First-principles data

According to DFT (PBEsol), silver iron sulfide (AgFeS2) (P63/mmc) has a net magnetization of 0.25 μB per atom. According to rVV10, Na2OsCl6 (R-3) (-0.5% biaxial strain in the (0001) plane) has a net magnetization of 0.22 μB per atom. According to rMS-RPBEl, Mo3VSe8 (P-6m2) has a net magnetization of 0.08 μB per atom. At the HSE06 hybrid DFT level, FeO9RuSr3Zr (P3m1) shows a net magnetization of 0.27 μB per atom. At the PBEsol+SOC level, D03 GeMn3 (remark: doubtful) shows a net magnetization of 0.26 μB per atom. In the lab, GeMn3 (D0_22, I4/mmm) shows a saturation moment per atom of 0.23 μB (298 K, composition Mn3.4Ge). At the r2SCAN meta-GGA level, vanadium(III) fluoride (VF3) (Pm-3m) (AFM ↑↑↓↓) shows a net magnetization of 0.00 μB per atom. According to DFT (PBEsol), diiron silicide (Fe2Si) (P-3m1) (+1.6% [0001] uniaxial strain, lateral dimensions fixed) has a net magnetization of 0.67 μB per atom. According to PBEsol+SOC, FeMn2Ni4Pt (Pmmm) (remark: not the ground state) has a net magnetization of 1.55 μB per atom. According to DFT (PBEsol), Eu2Zn7Al (P-4m2) (-1% uniaxial strain along [110]) has a net magnetization of 1.38 μB per atom. According to PBEsol+U, MnSe4TeZn4 (I-4) (with the lattice vectors of Cd4MnSe4Te) has a net magnetization of 0.50 μB per atom. According to HSE06 hybrid DFT, NpPd2Si2 (I4/mmm) ((110)-plane biaxial strain: +3.6%, cell clamped out of plane) (remark: not the ground state; doubtful: the cell isn't fully relaxed) has a net magnetization of 0.86 μB per atom. At the DFT-LDA level, Ce2Cl2Ge (P-3m1) (P = 8 GPa) shows a net magnetization of 0.32 μB per atom. At the DFT (PBEsol) level, CrNi9Sc2 (P4/mmm) (+1.5% [001] uniaxial strain, lateral dimensions fixed) shows a net magnetization of 0.07 μB per atom. According to TM, Fe4Ga3Ge (P4/mmm) has a net magnetization of 0.19 μB per atom. At the DFT (PBEsol) level, manganese tetraboride (MnB4) (Immm) ((001) plane strained biaxially by +1%) shows a net magnetization of 0.11 μB per atom. According to r2SCAN meta-GGA, NaMn3O6 (C2/m) has a net magnetization of 0.80 μB per atom.